Computed values

Ag2Pt2Ga in Immm by r²SCAN -> ρ 12.85 g/cm3, ⟨d_NN⟩ 2.600 Å, lattice parameter a 3.879 Å, cell length b 5.651 Å, c lattice constant 7.964 Å, mean distance between the silver site and the 15 closest atoms 3.127 Å
CdHg3S4 in R3m by r²SCAN -> ρ 6.724 g/cm3, ⟨d_NN⟩ 2.563 Å, lattice parameter a 4.192 Å, c lattice constant 41.00 Å, mean distance between the sulfur site and the 4 closest atoms 2.566 Å
Cd3MgS2Te2 in Pmm2 by PBEsol -> ρ 4.920 g/cm3, ⟨d_NN⟩ 2.620 Å, lattice parameter a 4.373 Å, cell length b 4.376 Å, c lattice constant 12.01 Å, mean distance between the magnesium site and the 4 closest atoms 2.622 Å
HfSnSe2Te2 in Cm by r²SCAN+D3(BJ) -> ρ 6.667 g/cm3, ⟨d_NN⟩ 2.741 Å, lattice parameter a 14.78 Å, cell length b 3.833 Å, c lattice constant 6.993 Å, β (conventional cell) 116.8 degrees
Co4CuIn in F-43m by PBEsol -> ρ 9.249 g/cm3, ⟨d_NN⟩ 2.489 Å, lattice parameter a 6.675 Å, mean distance between the cobalt site and the 6 closest atoms 2.360 Å
RuNi2Ge4 in R-3m by r²SCAN -> ρ 8.087 g/cm3, ⟨d_NN⟩ 2.426 Å, lattice parameter a 3.722 Å, c lattice constant 26.13 Å, mean distance between the ruthenium site and the 8 closest atoms 2.544 Å
BiInSe2Te in R-3m by HSE06+D3 -> ρ 6.916 g/cm3, ⟨d_NN⟩ 2.829 Å, lattice parameter a 4.134 Å, c lattice constant 59.32 Å, mean distance between the indium site and the 6 closest atoms 2.896 Å
Rb2CaSe2O8 in R-3m by HSE06 -> ρ 3.974 g/cm3, ⟨d_NN⟩ 1.864 Å, lattice parameter a 5.736 Å, c lattice constant 21.86 Å, mean distance between the calcium site and the 6 closest atoms 2.530 Å
Mn2FeSn in P4/mmm by PBEsol -> ρ 8.906 g/cm3, ⟨d_NN⟩ 2.652 Å, lattice parameter a 3.772 Å, c lattice constant 3.728 Å, mean distance between the tin site and the 12 closest atoms 2.657 Å
C8H7NSe2 in P2_1 by HSE06+D3 -> ρ 2.038 g/cm3, ⟨d_NN⟩ 1.189 Å, lattice parameter a 4.123 Å, cell length b 7.245 Å, c lattice constant 15.02 Å, β (conventional cell) 88.03 degrees
LaIr2Al2 in I4/mmm by r²SCAN -> ρ 10.04 g/cm3, ⟨d_NN⟩ 2.630 Å, lattice parameter a 4.332 Å, c lattice constant 10.17 Å, mean distance between the aluminum site and the 5 closest atoms 2.519 Å
Zn4Hg2S5Se in P3m1 by r²SCAN -> ρ 5.651 g/cm3, ⟨d_NN⟩ 2.389 Å, lattice parameter a 3.931 Å, c lattice constant 19.80 Å, mean distance between the zinc site and the 4 closest atoms 2.371 Å
NbSnS4 in Pmmn by r²SCAN+D3(BJ) -> ρ 4.363 g/cm3, ⟨d_NN⟩ 2.504 Å, lattice parameter a 3.475 Å, cell length b 12.13 Å, c lattice constant 6.134 Å, mean distance between the niobium site and the 6 closest atoms 2.485 Å
AgCu2BiF8 in I-4, [110] axis strained uniaxially by -3.6% by r²SCAN -> ρ 6.186 g/cm3
TiPd7 in P-6m2 by r²SCAN -> ρ 11.05 g/cm3, ⟨d_NN⟩ 2.742 Å, lattice parameter a 5.545 Å, c lattice constant 4.472 Å, mean distance between the palladium site and the 12 closest atoms 2.762 Å
La2Sc4P2S in Cm by r²SCAN -> ρ 4.383 g/cm3, ⟨d_NN⟩ 2.687 Å, lattice parameter a 12.47 Å, cell length b 3.795 Å, c lattice constant 8.841 Å, β (conventional cell) 92.29 degrees
Ni4Sn3Sb in C2/c by r²SCAN -> ρ 8.701 g/cm3, ⟨d_NN⟩ 2.557 Å, lattice parameter a 7.881 Å, cell length b 13.68 Å, c lattice constant 6.402 Å, β (conventional cell) 128.0 degrees
Cu3BiTe4 in I-42m by r²SCAN -> ρ 6.595 g/cm3, ⟨d_NN⟩ 2.609 Å, lattice parameter a 6.128 Å, c lattice constant 12.21 Å, mean distance between the tellurium site and the 3 closest atoms 2.564 Å
BiAlPAs in Cm by r²SCAN -> ρ 5.202 g/cm3, ⟨d_NN⟩ 2.474 Å, lattice parameter a 13.36 Å, cell length b 4.013 Å, c lattice constant 8.502 Å, β (conventional cell) 106.7 degrees
W3Mo5 in Imm2 by r²SCAN -> ρ 13.60 g/cm3, ⟨d_NN⟩ 2.732 Å, lattice parameter a 3.158 Å, cell length b 4.468 Å, c lattice constant 17.85 Å, mean distance between the tungsten site and the 14 closest atoms 2.916 Å
LuHBrI in P-3m1, ordered P-3m1 structure with 25% unlike-atom pairs by HSE06+D3 -> ρ 6.630 g/cm3, ⟨d_NN⟩ 2.586 Å, lattice parameter a 3.832 Å, c lattice constant 30.16 Å
Sn3CdS4 in Pm-3m, -2.4% isotropic strain within the (001) plane by r²SCAN -> ρ 5.505 g/cm3, ⟨d_NN⟩ 2.792 Å, smallest first-neighbour distance of tin 2.792 Å, distance from Sn to its farthest first-shell neighbor 2.886 Å, lattice strain Δd/d_0 of the (001) planes 0.884 %
Pd2Si3 in P63/mmc by PBEsol -> ρ 6.343 g/cm3, ⟨d_NN⟩ 2.463 Å, lattice parameter a 3.850 Å, c lattice constant 12.12 Å, average first-shell bond length around the Si site 2.544 Å
Ba2TiRuO6 in P4/mmm, ordered P4/mmm structure with 33% unlike-atom pairs by r²SCAN -> ρ 6.781 g/cm3, ⟨d_NN⟩ 2.150 Å